DFT results

Q: What does r2SCAN with HSE06 band edges give for nickel in an interstitial position (Ni_i) in ferroelectric orthorhombic hafnium oxide (remark: a lower state may be missing)?
A: The zero phonon line (electron capture at charge +2) is 3.47 eV, the relaxation energy (electron capture at charge +2) is 1.65 eV, the mean phonon energy (electron capture at charge +2) is 45 meV, the lower bound on the Huang Rhys factor (electron capture at charge +2) is 36.5, the classical barrier to nonradiative capture (electron capture at charge +2) is 0.50 eV and the emission width at 300 K (electron capture at charge +2) is 0.77 eV.

Task: estimate the r2SCAN with HSE06 band edges + a polaron self-interaction correction result for silicon-site tantalum (Ta_Si) in 4H-silicon carbide [P6_3mc, No. 186] (substitutional site 2a, coordination number 4 with C ligands, mean bond length at the site 1.88 Å).
Answer: zero phonon line (hole capture at charge 0) 2.34 eV, relaxation energy (hole capture at charge 0) 0.34 eV, mean phonon energy (hole capture at charge 0) 80 meV, lower bound on the Huang Rhys factor (hole capture at charge 0) 4.2, classical barrier to nonradiative capture (hole capture at charge 0) 2.94 eV and emission width at 300 K (hole capture at charge 0) 0.41 eV